Simulation summary

| Formula | Symmetry | Case | Theory | Remark | Surface energy [J/m2] | expt. |
|---|---|---|---|---|---|---|
| Au (gold) | - | (111) facet, 21.2 Å film | PBEsol | - | 0.98 | Au (Fm-3m): mean surface energy 1.39 J/m² (at melting point) |
| C-type lutetium disilicate | - | (110) facet, 15.9 Å film | PBE | doubtful: it includes the strain energy of another functional's geometry | 0.91 | - |
| SrFe2As2 | I4/mmm | (101) surface, 11.3 Å film | PBE | doubtful | 1.23 | - |
| Ir$_3$V | I4/mmm, #139 | (100) facet, 5.7 Å film | PBEsol | - | 3.51 | - |
| ZrTiO4 | Pmma | (100) surface, 3.9 Å film | PBE | doubtful: it includes the strain energy of another functional's geometry | 0.61 | - |
| Na2HgO2 | I4/mmm | (110) surface, 9.8 Å film | PBE | - | 0.22 | - |
| B2 PtAl | - | (110) facet, 13.0 Å film | EAM (force field) | - | 1.08 | - |
| WTiGe$_2$Si$_2$ | F222, #22 | (110) facet, 4.1 Å film | PBE | doubtful: it includes the strain energy of another functional's geometry | 1.65 | - |
| AlBP$_2$ | Cm, #8 | (010) facet, 6.6 Å film | PBEsol | - | 1.03 | - |
| IrRuO$_4$ | Cmmm, #65 | (010) facet, 12.6 Å film | PBEsol | - | 1.51 | - |
| Fe (elemental iron) | Fm$\bar{3}$m, #225 | (111) facet, 7.9 Å film | PBE | doubtful | 2.77 | Fe (phase not stated): mean surface energy 2.08 J/m² (at melting point) |
| ordered MgSe$_{0.75}$Te$_{0.25}$ | Cm, #8 | (010) facet, 4.3 Å film | PBEsol | - | 0.38 | - |
| Ti$_3$CN$_2$ | P2$_1$/m, #11 | (100) facet, 10.5 Å film | PBE | - | 2.90 | - |
| Mo$_2$WTa$_2$ | Fmmm, #69 | (010) facet, 9.1 Å film | r2SCAN | doubtful: it includes the strain energy of another functional's geometry | 2.84 | - |
| monoclinic hafnium(IV) oxide | P2$_1$/c, #14 | (010) facet, 7.8 Å film | PBE | - | 2.43 | - |
| FeMoP | Pnma, #62 | (100) facet, 11.7 Å film | LDA | doubtful: it includes the strain energy of another functional's geometry | 3.56 | - |
| Al$_2$CaGe$_2$ | P$\bar{3}$m1, #164 | (11$\bar{2}$0) facet, 8.4 Å film | PBE | - | 0.76 | - |
| iridarsenite (iridium diarsenide) | - | (001) facet, 11.4 Å film | SevenNet-0 (machine-learned potential) | - | 0.88 | - |
| orthorhombic nickel monogermanide | - | (100) facet, 5.3 Å film | PET-OMat-S (machine-learned potential) | - | 1.52 | - |
| tetragonal rutile vanadium(IV) oxide | - | (100) facet, 6.9 Å film | PBE | - | 0.55 | - |
| B2 CoAl | Pm-3m | (110) surface, 16.2 Å film | RPBE | doubtful: it includes the strain energy of another functional's geometry | 1.94 | - |
| CuMgP | Pnma, #62 | (100) facet, 9.7 Å film | PBEsol | - | 1.03 | - |
| LaH3 | Fm-3m | (110) surface, 5.8 Å film | PBE | doubtful: it includes the strain energy of another functional's geometry | 0.79 | - |
| vacancy-ordered double perovskite cesium hexabromoplatinate(IV) | - | (110) facet, 3.8 Å film | r2SCAN+D3(BJ)-ATM | - | 0.19 | - |
| Sc4O3Se2S | C2 | (100) surface, 13.2 Å film | LDA | doubtful: it includes the strain energy of another functional's geometry | 0.01 | - |
| hcp palladium | - | (10$\bar{1}$0) facet, 19.2 Å film | PET-OMat-S (machine-learned potential) | - | 1.28 | Pd (fcc, Fm-3m): mean surface energy 2.1 J/m² |
| Mo2NiB2 | Immm | (010) surface, 4.5 Å film | SevenNet-l3i5 (machine-learned potential) | - | 2.52 | - |
| sanmartinite (zinc tungsten oxide) | - | (010) facet, 11.4 Å film | PBEsol | - | 0.41 | - |
| FeNi | Pmma, #51 | (001) facet, 17.2 Å film | PET-OMat-S (machine-learned potential) | - | 2.06 | - |
| δ-SnAu | P6$_3$/mmc, #194 | (10$\bar{1}$0) facet, 18.8 Å film | PET-MAD-S 1.6 (machine-learned potential) | - | 0.68 | - |
| MnFeCo | Fmm2 | (100) surface, 6.8 Å film | PBEsol | doubtful | 2.76 | - |
| Ga$_2$AlB$_3$N$_6$ | Cm, #8 | (010) facet, 12.9 Å film | PET-MAD-S 1.6 (machine-learned potential) | doubtful: the cells may differ in a second way, such as a distortion that only some of them made, so their differences needn't come from the stated change | 0.31 | - |